Relaxed structures from a DFT study of Zn on Ga's site at the threading edge (a-type) dislocation in GaN (P63mc)

They can include metastable forms and reference structures, such as a clean host or a free molecule. Learned potentials proposed many of the starting structures, and made any amorphous part.

The defect in the perfect supercell (Ga335N336Zn, charge +1, net moment 2 μB), relaxed in r2SCAN:
672
Lattice="17.5099 -19.2996 0 20.6935 19.2996 0 0 0 10.3674" pbc="T T T"
Zn 17.507 -17.458 0.011
N 15.919 -14.703 1.947
N 19.102 -14.703 1.948
N 22.285 -14.704 1.949
N 11.143 -11.948 1.949
N 14.326 -11.947 1.949
N 17.51 -11.947 1.948
N 20.695 -11.946 1.95
N 23.877 -11.948 1.949
N 9.551 -9.191 1.949
N 12.734 -9.19 1.949
N 15.918 -9.19 1.949
N 19.102 -9.19 1.949
N 22.286 -9.19 1.949
N 25.469 -9.191 1.949
N 7.959 -6.434 1.949
N 11.142 -6.434 1.949
N 14.326 -6.434 1.949
N 17.51 -6.433 1.949
N 20.694 -6.433 1.949
N 23.877 -6.434 1.948
N 27.061 -6.434 1.948
N 30.245 -6.434 1.948
N 6.367 -3.677 1.95
N 9.55 -3.677 1.949
N 12.734 -3.677 1.949
N 15.918 -3.677 1.948
N 19.102 -3.677 1.948
N 22.285 -3.677 1.948
N 25.469 -3.677 1.948
N 28.653 -3.677 1.948
N 31.837 -3.677 1.948
N 1.593 -0.921 1.949
N 4.775 -0.92 1.949
N 7.958 -0.919 1.95
N 11.142 -0.919 1.949
N 14.326 -0.92 1.948
N 17.51 -0.92 1.948
N 20.694 -0.92 1.948
N 23.878 -0.92 1.948
N 27.062 -0.92 1.948
N 30.245 -0.92 1.948
N 33.429 -0.92 1.947
N 36.611 -0.921 1.947
N 3.184 1.837 1.949
N 9.55 1.838 1.949
N 12.734 1.837 1.949
N 15.918 1.837 1.948
N 19.102 1.837 1.948
N 22.286 1.837 1.948
N 25.47 1.837 1.948
N 28.654 1.838 1.948
N 31.837 1.838 1.948
N 35.021 1.837 1.947
N 7.958 4.595 1.949
N 11.142 4.595 1.949
N 14.326 4.594 1.948
N 17.51 4.594 1.948
N 20.694 4.594 1.948
N 23.878 4.594 1.948
N 27.062 4.594 1.948
N 30.245 4.595 1.948
N 33.429 4.595 1.948
N 9.551 7.352 1.949
N 12.734 7.352 1.948
N 15.918 7.351 1.948
N 19.102 7.351 1.948
N 22.286 7.351 1.948
N 25.469 7.351 1.948
N 28.653 7.352 1.949
N 11.143 10.109 1.948
N 14.326 10.108 1.948
N 17.51 10.108 1.948
N 20.694 10.108 1.949
N 23.877 10.108 1.949
N 27.061 10.108 1.949
N 15.918 12.865 1.949
N 19.102 12.865 1.949
N 22.285 12.865 1.949
N 25.469 12.865 1.949
N 17.51 15.621 1.949
N 20.694 15.621 1.948
N 17.512 -17.461 2.006
N 6.367 1.838 1.95
N 23.877 15.621 1.95
Ga 14.329 -15.625 2.584
Ga 17.511 -15.632 2.59
Ga 20.691 -15.624 2.586
Ga 12.735 -12.866 2.588
Ga 15.919 -12.866 2.587
Ga 19.101 -12.866 2.587
Ga 22.285 -12.866 2.589
Ga 11.143 -10.109 2.588
Ga 14.326 -10.108 2.588
Ga 17.51 -10.108 2.588
Ga 20.694 -10.107 2.588
Ga 23.877 -10.109 2.588
Ga 27.061 -10.109 2.588
Ga 9.551 -7.352 2.588
Ga 12.735 -7.351 2.588
Ga 15.918 -7.351 2.587
Ga 19.102 -7.351 2.587
Ga 22.285 -7.351 2.588
Ga 25.469 -7.352 2.587
Ga 28.652 -7.353 2.587
Ga 4.776 -4.597 2.589
Ga 7.959 -4.596 2.588
Ga 11.143 -4.595 2.588
Ga 14.326 -4.595 2.587
Ga 17.51 -4.594 2.587
Ga 20.693 -4.595 2.587
Ga 23.877 -4.595 2.587
Ga 27.06 -4.596 2.587
Ga 30.244 -4.596 2.587
Ga 3.183 -1.839 2.588
Ga 6.367 -1.839 2.588
Ga 9.551 -1.839 2.588
Ga 12.735 -1.838 2.587
Ga 15.918 -1.838 2.587
Ga 19.102 -1.838 2.587
Ga 22.285 -1.838 2.587
Ga 25.469 -1.839 2.587
Ga 28.652 -1.839 2.587
Ga 31.836 -1.839 2.587
Ga 35.02 -1.839 2.586
Ga 1.584 0.922 2.592
Ga 4.774 0.918 2.588
Ga 7.96 0.918 2.589
Ga 11.143 0.918 2.588
Ga 14.326 0.919 2.587
Ga 17.51 0.919 2.587
Ga 20.693 0.919 2.587
Ga 23.877 0.918 2.587
Ga 27.06 0.918 2.587
Ga 30.244 0.918 2.588
Ga 33.429 0.918 2.586
Ga 36.621 0.922 2.588
Ga 6.367 3.676 2.589
Ga 9.551 3.676 2.588
Ga 12.735 3.676 2.587
Ga 15.918 3.675 2.587
Ga 19.102 3.675 2.587
Ga 22.285 3.675 2.587
Ga 25.469 3.675 2.587
Ga 28.652 3.675 2.587
Ga 31.837 3.676 2.588
Ga 7.959 6.433 2.588
Ga 11.143 6.433 2.588
Ga 14.326 6.432 2.587
Ga 17.51 6.432 2.587
Ga 20.693 6.432 2.587
Ga 23.877 6.432 2.587
Ga 27.061 6.432 2.587
Ga 30.244 6.433 2.588
Ga 12.734 9.19 2.587
Ga 15.918 9.189 2.587
Ga 19.102 9.188 2.587
Ga 22.285 9.188 2.587
Ga 25.469 9.189 2.588
Ga 28.653 9.19 2.588
Ga 14.326 11.946 2.587
Ga 17.509 11.945 2.588
Ga 20.693 11.945 2.588
Ga 23.877 11.945 2.588
Ga 27.061 11.946 2.588
Ga 15.917 14.702 2.588
Ga 19.102 14.702 2.588
Ga 22.285 14.702 2.589
Ga 20.693 17.461 2.585
N 14.326 -15.623 4.537
N 17.51 -15.616 4.548
N 20.694 -15.623 4.539
N 12.734 -12.867 4.54
N 15.918 -12.864 4.539
N 19.102 -12.864 4.54
N 22.285 -12.866 4.542
N 11.143 -10.11 4.541
N 14.326 -10.109 4.541
N 17.51 -10.109 4.541
N 20.694 -10.109 4.541
N 23.877 -10.11 4.541
N 27.061 -10.11 4.541
N 9.551 -7.353 4.541
N 12.734 -7.352 4.541
N 15.918 -7.352 4.541
N 19.102 -7.352 4.541
N 22.285 -7.352 4.541
N 25.469 -7.353 4.54
N 28.653 -7.353 4.54
N 4.776 -4.597 4.542
N 7.958 -4.596 4.541
N 11.142 -4.596 4.541
N 14.326 -4.596 4.54
N 17.51 -4.596 4.54
N 20.694 -4.596 4.54
N 23.877 -4.595 4.54
N 27.061 -4.596 4.54
N 30.245 -4.596 4.54
N 3.185 -1.841 4.54
N 6.367 -1.839 4.542
N 9.55 -1.839 4.541
N 12.734 -1.839 4.541
N 15.918 -1.839 4.54
N 19.102 -1.839 4.54
N 22.286 -1.839 4.54
N 25.47 -1.839 4.54
N 28.653 -1.839 4.54
N 31.837 -1.839 4.54
N 35.019 -1.841 4.539
N 1.598 0.914 4.549
N 4.777 0.918 4.541
N 7.959 0.918 4.542
N 11.142 0.918 4.541
N 14.326 0.918 4.54
N 17.51 0.918 4.54
N 20.694 0.918 4.54
N 23.878 0.918 4.54
N 27.061 0.918 4.54
N 30.245 0.918 4.54
N 33.427 0.918 4.538
N 36.606 0.914 4.546
N 6.367 3.676 4.542
N 9.55 3.676 4.541
N 12.734 3.675 4.54
N 15.918 3.675 4.54
N 19.102 3.675 4.54
N 22.286 3.675 4.54
N 25.469 3.675 4.54
N 28.653 3.676 4.54
N 31.837 3.676 4.54
N 7.959 6.433 4.541
N 11.142 6.433 4.541
N 14.326 6.432 4.54
N 17.51 6.432 4.54
N 20.694 6.432 4.54
N 23.877 6.432 4.54
N 27.061 6.432 4.54
N 30.245 6.433 4.541
N 12.734 9.19 4.54
N 15.918 9.189 4.54
N 19.102 9.189 4.54
N 22.285 9.189 4.54
N 25.469 9.189 4.541
N 28.653 9.19 4.541
N 14.326 11.946 4.54
N 17.51 11.946 4.54
N 20.694 11.946 4.541
N 23.877 11.946 4.541
N 27.061 11.946 4.541
N 15.918 14.703 4.54
N 19.102 14.703 4.541
N 22.285 14.703 4.541
N 20.694 17.459 4.537
Ga 17.509 -17.461 5.172
Ga 15.917 -14.703 5.178
Ga 19.103 -14.703 5.179
Ga 22.285 -14.704 5.18
Ga 11.142 -11.947 5.179
Ga 14.326 -11.947 5.179
Ga 17.51 -11.947 5.179
Ga 20.694 -11.946 5.18
Ga 23.878 -11.947 5.18
Ga 9.55 -9.191 5.179
Ga 12.734 -9.19 5.179
Ga 15.918 -9.19 5.179
Ga 19.102 -9.19 5.179
Ga 22.286 -9.19 5.179
Ga 25.47 -9.19 5.179
Ga 7.959 -6.434 5.18
Ga 11.142 -6.433 5.179
Ga 14.326 -6.433 5.179
Ga 17.51 -6.433 5.179
Ga 20.694 -6.433 5.179
Ga 23.878 -6.433 5.179
Ga 27.061 -6.434 5.179
Ga 30.244 -6.434 5.179
Ga 6.367 -3.677 5.18
Ga 9.551 -3.677 5.18
Ga 12.734 -3.676 5.179
Ga 15.918 -3.676 5.179
Ga 19.102 -3.676 5.179
Ga 22.285 -3.676 5.179
Ga 25.469 -3.677 5.179
Ga 28.653 -3.677 5.179
Ga 31.836 -3.678 5.179
Ga 1.592 -0.922 5.179
Ga 4.775 -0.92 5.18
Ga 7.959 -0.92 5.18
Ga 11.143 -0.92 5.179
Ga 14.326 -0.919 5.179
Ga 17.51 -0.92 5.179
Ga 20.694 -0.92 5.178
Ga 23.877 -0.92 5.179
Ga 27.061 -0.92 5.179
Ga 30.244 -0.92 5.179
Ga 33.429 -0.92 5.179
Ga 36.611 -0.923 5.178
Ga 3.185 1.838 5.179
Ga 6.368 1.838 5.18
Ga 9.551 1.838 5.18
Ga 12.735 1.838 5.179
Ga 15.918 1.837 5.179
Ga 19.102 1.837 5.178
Ga 22.285 1.837 5.178
Ga 25.469 1.837 5.179
Ga 28.652 1.838 5.179
Ga 31.836 1.838 5.178
Ga 35.018 1.838 5.177
Ga 7.96 4.595 5.18
Ga 11.143 4.595 5.179
Ga 14.327 4.594 5.179
Ga 17.51 4.594 5.179
Ga 20.693 4.594 5.178
Ga 23.877 4.594 5.179
Ga 27.06 4.594 5.179
Ga 30.244 4.595 5.179
Ga 33.428 4.595 5.178
Ga 9.552 7.352 5.179
Ga 12.735 7.351 5.179
Ga 15.918 7.351 5.179
Ga 19.102 7.35 5.179
Ga 22.285 7.35 5.179
Ga 25.468 7.351 5.179
Ga 28.652 7.352 5.179
Ga 11.143 10.109 5.179
Ga 14.326 10.108 5.179
Ga 17.51 10.107 5.179
Ga 20.693 10.107 5.179
Ga 23.877 10.107 5.179
Ga 27.06 10.108 5.179
Ga 15.918 12.864 5.179
Ga 19.102 12.863 5.179
Ga 22.285 12.864 5.18
Ga 25.469 12.864 5.18
Ga 17.51 15.621 5.179
Ga 20.693 15.621 5.179
Ga 23.877 15.621 5.18
N 17.509 -17.462 7.127
N 15.913 -14.702 7.127
N 19.106 -14.702 7.128
N 22.286 -14.704 7.133
N 11.143 -11.948 7.132
N 14.326 -11.947 7.132
N 17.51 -11.948 7.133
N 20.694 -11.947 7.133
N 23.877 -11.947 7.133
N 9.551 -9.191 7.133
N 12.734 -9.19 7.133
N 15.918 -9.191 7.133
N 19.102 -9.19 7.133
N 22.285 -9.19 7.133
N 25.469 -9.191 7.133
N 7.959 -6.434 7.133
N 11.142 -6.434 7.133
N 14.326 -6.434 7.132
N 17.51 -6.433 7.132
N 20.694 -6.434 7.132
N 23.877 -6.434 7.132
N 27.061 -6.434 7.132
N 30.245 -6.434 7.132
N 6.367 -3.677 7.133
N 9.55 -3.677 7.133
N 12.734 -3.677 7.133
N 15.918 -3.676 7.132
N 19.102 -3.677 7.132
N 22.285 -3.677 7.132
N 25.469 -3.677 7.132
N 28.653 -3.677 7.132
N 31.837 -3.677 7.132
N 1.591 -0.926 7.128
N 4.774 -0.919 7.134
N 7.958 -0.919 7.133
N 11.142 -0.92 7.133
N 14.326 -0.92 7.132
N 17.51 -0.92 7.132
N 20.694 -0.92 7.132
N 23.878 -0.92 7.132
N 27.061 -0.92 7.132
N 30.245 -0.92 7.132
N 33.429 -0.919 7.132
N 36.612 -0.926 7.126
N 3.186 1.841 7.129
N 6.367 1.838 7.133
N 9.55 1.838 7.133
N 12.734 1.838 7.132
N 15.918 1.837 7.132
N 19.102 1.837 7.132
N 22.286 1.837 7.132
N 25.47 1.837 7.132
N 28.653 1.837 7.132
N 31.836 1.838 7.132
N 35.016 1.841 7.126
N 7.959 4.595 7.133
N 11.142 4.595 7.133
N 14.326 4.594 7.132
N 17.51 4.594 7.132
N 20.694 4.594 7.132
N 23.878 4.594 7.132
N 27.061 4.594 7.132
N 30.245 4.595 7.132
N 33.427 4.596 7.132
N 9.551 7.352 7.133
N 12.734 7.352 7.132
N 15.918 7.351 7.132
N 19.102 7.351 7.132
N 22.286 7.351 7.132
N 25.469 7.351 7.132
N 28.653 7.352 7.132
N 11.143 10.109 7.132
N 14.326 10.108 7.132
N 17.51 10.108 7.132
N 20.694 10.108 7.132
N 23.877 10.108 7.133
N 27.061 10.109 7.133
N 15.918 12.865 7.132
N 19.102 12.864 7.132
N 22.285 12.865 7.133
N 25.469 12.865 7.133
N 17.51 15.621 7.132
N 20.694 15.62 7.132
N 23.877 15.622 7.133
Ga 14.327 -15.624 7.77
Ga 17.509 -15.621 7.775
Ga 20.693 -15.623 7.772
Ga 12.734 -12.866 7.771
Ga 15.918 -12.867 7.772
Ga 19.102 -12.866 7.773
Ga 22.285 -12.865 7.772
Ga 11.142 -10.109 7.771
Ga 14.326 -10.108 7.771
Ga 17.51 -10.109 7.771
Ga 20.694 -10.108 7.771
Ga 23.877 -10.108 7.771
Ga 27.061 -10.109 7.771
Ga 9.551 -7.352 7.771
Ga 12.735 -7.351 7.771
Ga 15.918 -7.351 7.771
Ga 19.102 -7.351 7.771
Ga 22.285 -7.351 7.771
Ga 25.469 -7.352 7.771
Ga 28.652 -7.353 7.771
Ga 4.776 -4.597 7.771
Ga 7.959 -4.596 7.771
Ga 11.143 -4.595 7.771
Ga 14.326 -4.595 7.771
Ga 17.51 -4.594 7.771
Ga 20.693 -4.595 7.771
Ga 23.877 -4.595 7.771
Ga 27.06 -4.596 7.771
Ga 30.244 -4.596 7.771
Ga 3.182 -1.839 7.772
Ga 6.367 -1.839 7.771
Ga 9.551 -1.839 7.771
Ga 12.735 -1.838 7.771
Ga 15.918 -1.838 7.771
Ga 19.102 -1.838 7.77
Ga 22.285 -1.838 7.77
Ga 25.469 -1.839 7.77
Ga 28.652 -1.839 7.771
Ga 31.836 -1.839 7.77
Ga 35.021 -1.84 7.771
Ga 1.591 0.917 7.773
Ga 4.774 0.919 7.773
Ga 7.959 0.918 7.772
Ga 11.143 0.918 7.771
Ga 14.326 0.919 7.771
Ga 17.51 0.919 7.77
Ga 20.693 0.919 7.77
Ga 23.877 0.918 7.77
Ga 27.06 0.918 7.771
Ga 30.244 0.918 7.77
Ga 33.429 0.919 7.771
Ga 36.609 0.916 7.772
Ga 6.367 3.676 7.772
Ga 9.551 3.676 7.771
Ga 12.735 3.676 7.771
Ga 15.918 3.675 7.771
Ga 19.102 3.675 7.77
Ga 22.285 3.675 7.77
Ga 25.469 3.675 7.771
Ga 28.652 3.675 7.771
Ga 31.836 3.676 7.77
Ga 7.959 6.433 7.771
Ga 11.143 6.433 7.771
Ga 14.326 6.432 7.771
Ga 17.51 6.432 7.771
Ga 20.693 6.432 7.771
Ga 23.877 6.432 7.771
Ga 27.06 6.432 7.771
Ga 30.244 6.433 7.771
Ga 12.734 9.189 7.771
Ga 15.918 9.189 7.771
Ga 19.101 9.188 7.771
Ga 22.285 9.188 7.771
Ga 25.469 9.189 7.771
Ga 28.652 9.19 7.771
Ga 14.326 11.946 7.771
Ga 17.509 11.945 7.771
Ga 20.693 11.945 7.771
Ga 23.877 11.945 7.771
Ga 27.061 11.946 7.771
Ga 15.917 14.703 7.771
Ga 19.101 14.702 7.771
Ga 22.285 14.702 7.771
Ga 20.693 17.459 7.771
N 14.326 -15.623 9.723
N 17.51 -15.567 9.697
N 20.694 -15.623 9.725
N 12.733 -12.866 9.724
N 15.913 -12.858 9.724
N 19.107 -12.858 9.725
N 22.286 -12.866 9.725
N 11.142 -10.109 9.724
N 14.325 -10.107 9.724
N 17.51 -10.108 9.724
N 20.695 -10.107 9.724
N 23.877 -10.109 9.725
N 27.061 -10.11 9.724
N 9.55 -7.352 9.724
N 12.734 -7.352 9.724
N 15.918 -7.352 9.724
N 19.102 -7.352 9.724
N 22.286 -7.352 9.724
N 25.469 -7.352 9.724
N 28.653 -7.353 9.724
N 4.776 -4.598 9.725
N 7.958 -4.595 9.725
N 11.142 -4.595 9.724
N 14.326 -4.596 9.724
N 17.51 -4.596 9.724
N 20.694 -4.596 9.724
N 23.877 -4.595 9.724
N 27.061 -4.595 9.724
N 30.245 -4.596 9.724
N 3.187 -1.847 9.725
N 6.367 -1.839 9.725
N 9.55 -1.838 9.725
N 12.733 -1.839 9.724
N 15.917 -1.839 9.724
N 19.102 -1.839 9.724
N 22.286 -1.839 9.724
N 25.47 -1.839 9.724
N 28.654 -1.838 9.724
N 31.837 -1.839 9.724
N 35.017 -1.848 9.724
N 1.641 0.887 9.698
N 4.781 0.919 9.726
N 7.959 0.918 9.725
N 11.142 0.918 9.725
N 14.325 0.918 9.724
N 17.51 0.918 9.724
N 20.694 0.918 9.723
N 23.878 0.918 9.724
N 27.062 0.918 9.724
N 30.244 0.919 9.724
N 33.422 0.919 9.724
N 36.564 0.887 9.695
N 6.367 3.677 9.725
N 9.55 3.676 9.725
N 12.734 3.675 9.724
N 15.918 3.675 9.724
N 19.102 3.675 9.724
N 22.286 3.675 9.724
N 25.47 3.675 9.724
N 28.653 3.676 9.724
N 31.836 3.677 9.724
N 7.96 6.433 9.725
N 11.142 6.433 9.724
N 14.326 6.432 9.724
N 17.51 6.432 9.724
N 20.694 6.432 9.724
N 23.877 6.432 9.724
N 27.061 6.433 9.724
N 30.244 6.433 9.724
N 12.734 9.19 9.724
N 15.918 9.189 9.724
N 19.102 9.189 9.724
N 22.285 9.189 9.724
N 25.469 9.189 9.724
N 28.652 9.19 9.724
N 14.326 11.946 9.724
N 17.51 11.946 9.724
N 20.694 11.945 9.724
N 23.877 11.946 9.725
N 27.061 11.947 9.725
N 15.918 14.702 9.724
N 19.102 14.701 9.724
N 22.285 14.701 9.725
N 20.694 17.457 9.724
Ga 15.924 -14.706 10.362
Ga 19.095 -14.706 10.363
Ga 22.285 -14.703 10.364
Ga 11.141 -11.947 10.363
Ga 14.322 -11.944 10.364
Ga 17.51 -11.947 10.362
Ga 20.698 -11.944 10.365
Ga 23.879 -11.947 10.364
Ga 9.55 -9.19 10.363
Ga 12.733 -9.189 10.363
Ga 15.918 -9.19 10.363
Ga 19.102 -9.19 10.363
Ga 22.287 -9.189 10.364
Ga 25.47 -9.19 10.363
Ga 7.958 -6.434 10.363
Ga 11.142 -6.433 10.363
Ga 14.326 -6.433 10.363
Ga 17.51 -6.433 10.363
Ga 20.694 -6.433 10.363
Ga 23.878 -6.433 10.363
Ga 27.061 -6.434 10.363
Ga 30.245 -6.434 10.363
Ga 6.367 -3.678 10.364
Ga 9.55 -3.677 10.364
Ga 12.734 -3.676 10.363
Ga 15.918 -3.676 10.363
Ga 19.102 -3.676 10.363
Ga 22.285 -3.676 10.363
Ga 25.469 -3.677 10.363
Ga 28.653 -3.677 10.363
Ga 31.837 -3.678 10.363
Ga 1.59 -0.917 10.364
Ga 4.774 -0.92 10.364
Ga 7.959 -0.919 10.364
Ga 11.143 -0.919 10.363
Ga 14.326 -0.92 10.363
Ga 17.51 -0.92 10.362
Ga 20.694 -0.92 10.362
Ga 23.877 -0.92 10.362
Ga 27.061 -0.92 10.363
Ga 30.244 -0.92 10.363
Ga 33.43 -0.92 10.362
Ga 36.612 -0.916 10.362
Ga 3.176 1.837 10.365
Ga 6.37 1.841 10.366
Ga 9.552 1.839 10.364
Ga 12.735 1.838 10.363
Ga 15.918 1.837 10.362
Ga 19.102 1.837 10.362
Ga 22.285 1.837 10.362
Ga 25.468 1.837 10.362
Ga 28.651 1.838 10.363
Ga 31.833 1.84 10.364
Ga 35.027 1.836 10.362
Ga 7.96 4.596 10.364
Ga 11.143 4.595 10.363
Ga 14.327 4.594 10.363
Ga 17.51 4.594 10.362
Ga 20.693 4.593 10.362
Ga 23.877 4.594 10.362
Ga 27.06 4.595 10.363
Ga 30.243 4.596 10.363
Ga 33.428 4.596 10.363
Ga 19.102 7.35 10.362
Ga 22.285 7.35 10.363
Ga 9.552 7.352 10.363
Ga 12.735 7.351 10.363
Ga 15.918 7.35 10.363
Ga 25.468 7.351 10.363
Ga 28.651 7.352 10.363
Ga 11.143 10.109 10.363
Ga 14.326 10.107 10.363
Ga 17.51 10.106 10.363
Ga 20.693 10.106 10.363
Ga 23.877 10.107 10.363
Ga 27.06 10.108 10.363
Ga 15.918 12.863 10.363
Ga 19.102 12.862 10.363
Ga 22.285 12.862 10.364
Ga 25.468 12.863 10.364
Ga 17.51 15.617 10.364
Ga 20.693 15.62 10.364
Ga 23.876 15.617 10.365
